r2SCAN meta-GGA gives the (20-21) surface plane of Ca3Ga3Ge2SbO14 [P321, trigonal] (remark: may be polar) a surface energy of 1.32 J m-2. r²SCAN+rVV10 predicts that the (411) surface of Al3SbAs2 [Imm2] has a surface energy of 1.09 J m-2. r2SCAN meta-GGA predicts that the (201) surface plane of TiSbTe [P4/nmm, tetragonal] has a surface energy of 0.10 J m-2. r²SCAN+rVV10 predicts that the (100) surface plane of Bi2B3Br3 [I4/mcm, tetragonal] has a surface energy of 0.14 J m-2.